Simulation summary

## RbLaTl2Br6 [R3], Cs substituting for Rb, 1 in 4
r2SCAN+D3(BJ) results
calculated largest Eg near the Fermi energy: 3.828 eV
calculated energy of the lowest unoccupied state relative to the highest occupied state: 3.828 eV

## Al₃Cu₇Ag₂ [Imm2], neutral Ag antisite on the Al site (next to 2 Ag and 10 Cu), calculated in a cell of 36 atoms
r²SCAN results
average outward breathing displacement of the defect's nearest neighbours: 0.045 angstrom
displacement d_max of the most displaced host atom: 0.071 angstrom

## Ni5SbGe2S8 [P1], close pair
HSEsol results
DOS within ~0.4 eV of EF: 0.431 states/eV per atom

## Co₃Fe₂Mn₂ (101) [I4/mmm], 8.2 Å thick
r²SCAN results
work function Φ: 3.89 eV

## CdMgSTe (112̄0) [R3m], 6.5 Å thick
AM05 results
calculated smallest direct gap: 2.061 eV

## Ta₃CSe₃, neutral C vacancy in a sheet, 28-atom host supercell, chemical potentials taken from the elemental phases
HSE results
remark: doubtful: it includes the strain energy of another functional's geometry
defect formation energy: 2.20 eV

## Zr₅Te₄ [I4/m]
GGA-PBEsol results
formation enthalpy: -0.92 eV atom⁻¹

## NiY₅Se₄ (001) [I4/m], 11.4 Å thick
r2SCAN+rVV10 results
remark: doubtful: the average over energy may be far from the value at the Fermi level itself, and can even change the other way
DOS within ~0.2 eV of EF: 0.692 states/eV per atom

## Sc₃LuGe₄ [Cm]
r²SCAN results
formation enthalpy: -0.90 eV atom⁻¹

## Li, (0001)-oriented film, ~15 Å thick, outermost Li replaced by Mn
r2SCAN+SOC results
work function Φ: 3.63 eV

## Co₃MnLa₂As₄ [P4̄m2], substitutional Ge impurity at the As site (site 2 of 3), on 1 of 16 sublattice sites
PBEsol+DMFT results
remark: not the ground state
maximum long-time d-shell magnetic moment in the paramagnetic phase: 3.488 μ_B
largest instantaneous d-shell magnetic moment: 3.645 μ_B

## ZrGeO₄ [P2₁/c]
WC results
calculated VBM–CBM gap: 2.52 eV

## Hf₄S₂Se₅Te [Pm], substitutional Bi impurity at the Se site (site 4 of 5), on 1 of 20 sublattice sites
BEEF-vdW results
remark: doubtful: it includes the strain energy of another functional's geometry
ΔE_sub: 2.85 eV

## RuTa₂Sc (010) [Immm], 4.5 Å thick
HISS results
work function Φ: 4.23 eV

## IrHfGe [P6₃mc]
GGA-PBEsol results
formation enthalpy: -0.76 eV atom⁻¹

## In₄ScY₃, (110)-oriented film, approximately 10 Å thick
HSE results
work function Φ: 3.58 eV

## Au₆Zr₂Sc (010) [C2/m], 23.0 Å thick
GGA-PBEsol results
calculated VBM–CBM gap: 0.00 eV

## Al₃NiTi₂, (101̄0)-oriented film, ~9 Å thick, indexed on the ordered crystal's axes, outermost Al replaced by Pt
r²SCAN results
remark: doubtful
work function Φ: 4.11 eV

## V₅Ti [C2/m]
PET-OMat-S (machine-learned potential) results
formation enthalpy: 0.04 eV atom⁻¹

## TiSi₃TaC₅ [P3m1], neutral Ti vacancy, 40-atom host supercell, chemical potentials taken from the elemental phases
SOGGA11 results
defect formation energy: 6.75 eV

## ZnPd₂Sr [C2/m], neutral Pd vacancy, calculated in a cell of 36 atoms
r²SCAN results
average outward breathing displacement of the defect's nearest neighbours: 0.020 angstrom
displacement d_max of the most displaced host atom: 0.121 angstrom

## CaBaGe [Pnma], substitutional Bi impurity at the Ca site, on 1 of 8 sublattice sites
N12 results
remark: doubtful: it includes the strain energy of another functional's geometry
ΔE_sub: 0.15 eV

## MgInBr3 [Pnma], (010) surface, 7.8 Å film
HSEsol results
calculated smallest direct gap: 4.026 eV

## Al₂AuAgO₄ [C2/m]
SevenNet-l3i5 (machine-learned potential) results
average volume per atom: 11.5 Å³/atom

## Ti₃AsSe₃ (101̄0) [P6₃/m], 8.5 Å thick
rMS-RPBEl results
remark: doubtful: it includes the strain energy of another functional's geometry
surface energy σ: 0.88 J/m²

## Bi₂CdK₄ (112̄0) [R3̄m], 9.1 Å thick
N12-SX results
ionization potential (IP): 2.96 eV

## CuNb₂CS₂ [P3m1], substitutional W impurity at the Nb site (3-fold site), on 1 of 8 sublattice sites
HISS results
DOS within ~0.4 eV of EF: 0.187 states/eV per atom

## Cr₃V [P4/mmm], substitutional Mo impurity at the vanadium site, on 1 of 8 sublattice sites
HSEsol results
DOS within ~0.4 eV of EF: 0.416 states/eV per atom

## ZnCd₃Se₃Te [R3m], neutral Se antisite on the Te site, 32-atom host supercell, chemical potentials taken from the elemental phases
PBEsol+D3(BJ) results
remark: doubtful: it includes the strain energy of another functional's geometry
defect formation energy: -0.28 eV

## ZnNiYSi₂ [I4̄m2]
GGA-PBEsol results
average volume per atom: 15.4 Å³/atom

## In2Ga2AsSb3 [P3m1], (11-20) surface, 6.6 Å film
r²SCAN results
calculated VBM–CBM gap: 0.79 eV

## Ga₃NiRh₂Hf₃ (101̄0) [P6̄2m], 12.3 Å thick
HSE results
work function Φ: 3.99 eV